Calculated properties

## NbTaHf2N4 in P-6m2, hexagonal
r2SCAN results
unit-cell edge length a: 3.032 Å
cell length c: 11.09 Å
ρ_calc: 12.91 g/cm³
mean nearest-neighbour (NN) spacing: 2.221 Å

## InGaAsBi in Pmm2, on the lattice of InGaAsSb
PBE results
remark: doubtful: differences from other cells or methods may come from unequal k-meshes, smearings or other settings; without LO-TO splitting
highest optical phonon frequency at Γ: 212 cm-1

## L12 Pt3Ga in Pm-3m
BLYP results
Poisson's ratio (Voigt–Reuss–Hill average): 0.363
aggregate compressional wave velocity V_P: 3.799 km s⁻¹
polycrystalline shear wave velocity: 1.761 km s⁻¹
θ_D^el: 232.6 K

## ScGaCu2Se4 in I-4, tetragonal
PBEsol results
ΔH_f: -0.69 eV/atom